DFT results

At the r²SCAN+rVV10//rev-vdW-DF2 level, H2(ad) → 2 H(ad) on the MeCp-precovered Rh(211) surface, 2.2 MeCp per nm² (1.78 nm² cell) (remark: the same calculation in rev-vdW-DF2 missed its lab check on clean surfaces' barriers; any barrier to entering the layer is left out; no saddle, as the path falls straight to the products; the slab's lower magnetic state isn't used) shows an E_max(proposed path) − E(gas-phase reactant) of -0.53 eV. According to r²SCAN+rVV10//rev-vdW-DF2, acetylacetonate loss Ir(acac)(CO)2* → Ir(CO)2* + acac* over Ir(211) carrying a preadsorbed Al layer of 4.4 per nm² (1.82 nm² cell, acac: acetylacetonate) (remark: the same calculation in rev-vdW-DF2 missed its lab check on clean surfaces' barriers; no saddle, as the path falls straight to the products) has an E_max(proposed path) − E(gas-phase reactant) of -4.49 eV. At the optB88-vdW//rev-vdW-DF2 level, the reaction Ru(CO)4* → Ru(CO)3* + CO* on Ru(0001) precovered with 3.9 CO per nm² (1.02 nm² cell) (remark: the same calculation in rev-vdW-DF2 missed its lab check on clean surfaces' barriers; the barrier may be far too high, as the top wasn't joined to the reactant; no saddle, as the path falls straight to the products) shows an E_max(proposed path) − E(gas-phase reactant) of -3.67 eV. At the RPBE//rev-vdW-DF2 level, the reaction RhCl(CO)2* → RhCl(CO)* + CO* on Si-terminated MnP-type RhSi(011) (axes b < a < c) precovered with 7.6 CH3 per nm² (1.58 nm² cell) (remark: the layer rearranges into a higher form than its reference, and a lower one may exist; the search may have missed a lower arrangement of the layer; the barrier may be far too high, as the top wasn't joined to the reactant; no saddle, as the path falls straight to the products) shows an E_max(proposed path) − E(gas-phase reactant) of 0.94 eV. At the r²SCAN+rVV10//rev-vdW-DF2 level, the reaction AlH3(N(CH3)3)* → AlH3* + N(CH3)3* on Al-terminated γ-TiAl(110) precovered with 6.6 I per nm² (1.37 nm² cell) (remark: the same calculation in rev-vdW-DF2 missed its lab check on clean surfaces' barriers; the surface itself rearranges; the layer rearranges into a higher form than its reference, and a lower one may exist; may include a further rebuilding of the surface; any barrier to entering the layer is left out; no saddle, and the path may rise further; the slab's lower magnetic state isn't used) shows an E_max(proposed path) − E(gas-phase reactant) of -0.12 eV. At the r²SCAN+rVV10//rev-vdW-DF2 level, Si2Cl6* → SiCl2SiCl3* + Cl* on F-precovered, Si-terminated TaSi2(10-12) (15.7 F/nm²) (1.53 nm² cell) (remark: the same calculation in rev-vdW-DF2 missed its lab check on clean surfaces' barriers; the layer has a lower arrangement that the search missed; the barrier may be far too high, as the path may not begin at the reactant's lowest pose; the surface itself rearranges; counts from the reactant's rearranged layer; the top may be too high, as its layer is in a higher form than the reactant's; the search may have missed a lower arrangement of the layer; may include a further rebuilding of the surface; no saddle was found on the path) shows an E_max(proposed path) − E(gas-phase reactant) of 2.08 eV and a difference in the proposed energy profile's maximum, precovered minus clean surface, with the gas phase as energy zero of 2.20 eV. According to RPBE//rev-vdW-DF2, the reaction I2* → 2 I* on Mo/Si-terminated tetragonal MoSi2(110) (remark: no saddle, as the path falls straight to the products; a reactant or product has no intact minimum) has an E_max(proposed path) − E(gas-phase reactant) of -1.02 eV. According to rev-vdW-DF2, the splitting of surface-bound Al(CH3)2Cl into surface-bound Al(CH3)2 and Cl on the Al/Sc-terminated (111) face of Al3Sc already carrying 10.3 adsorbed scandium atoms per square nanometer (1.16 nm² cell) (remark: this method missed its lab check on clean surfaces' barriers; no saddle was found on the path) has an E_max(proposed path) − E(gas-phase reactant) of -2.84 eV. At the optB88-vdW//rev-vdW-DF2 level, the dissociation of adsorbed CH3Br into adsorbed CH3 and Br on the Hf/N-terminated HfN(100) surface (remark: the same calculation in rev-vdW-DF2 missed its lab check; no saddle, as the path falls straight to the products; a reactant or product has no intact minimum) shows an E_max(proposed path) − E(gas-phase reactant) of -0.87 eV. At the optB88-vdW//rev-vdW-DF2 level, the reaction Ni(tmeda)Cl2* → Ni(tmeda)Cl* + Cl* on Al/Ni-terminated NiAl(110) precovered with 6.1 Cl per nm² (1.64 nm² cell, tmeda: tetramethylethylenediamine) (remark: the same calculation in rev-vdW-DF2 missed its lab check on clean surfaces' barriers; the barrier may be too high, as the path starts above the reactants' lowest state; the layer rearranges into a higher form than its reference, and a lower one may exist; the search may have missed a lower arrangement of the layer; any barrier to entering the layer is left out; no saddle was found on the path) shows an E_max(proposed path) − E(gas-phase reactant) of -1.43 eV. At the optB88-vdW//rev-vdW-DF2 level, the elementary step Al(C2H5)3* → Al(C2H5)2* + C2H5* on the Al/Co termination of CoAl(110) in the presence of 17.6 preadsorbed Co atoms/nm² (0.91 nm² cell) (remark: the same calculation in rev-vdW-DF2 missed its lab check on clean surfaces' barriers; the barrier may be far too high, as the path may not begin at the reactant's lowest pose; the barrier may be far too high, as the top wasn't joined to the reactant; the barrier may be too low, as DFT didn't follow the whole path; no saddle, as the path falls straight to the products) shows an E_max(proposed path) − E(gas-phase reactant) of -1.13 eV. At the optB88-vdW//rev-vdW-DF2 level, Si3H8* → SiH3SiH2SiH2* + H* on I-precovered, Si-terminated NbSi2(10-12) (5.2 I/nm²) (1.53 nm² cell) (remark: the same calculation in rev-vdW-DF2 missed its lab check on clean surfaces' barriers; the surface itself rearranges; the layer rearranges into a higher form than its reference, and a lower one may exist; any barrier to entering the layer is left out; no saddle, as the path falls straight to the products) shows an E_max(proposed path) − E(gas-phase reactant) of -0.46 eV. At the RPBE//rev-vdW-DF2 level, the reaction SiH3N(CH3)2* → SiH2N(CH3)2* + H* on Si-terminated CoSi2(111) precovered with 6.3 CH2CHCH2 per nm² (1.12 nm² cell) (remark: the surface itself rearranges; the search may have missed a lower arrangement of the layer; no saddle, and the path may rise further) shows an E_max(proposed path) − E(gas-phase reactant) of 2.81 eV. According to optB88-vdW//rev-vdW-DF2, the cleavage of one Cl atom from adsorbed SiCl4 to form SiCl3* and Cl* on the Sc/Si termination of ScSi(010) (axes chosen so that c < a < b) (remark: the same calculation in rev-vdW-DF2 missed its lab check; it probably has a faster way to split; no saddle, as the path falls straight to the products; a reactant or product has no intact minimum) has an E_max(proposed path) − E(gas-phase reactant) of -0.53 eV.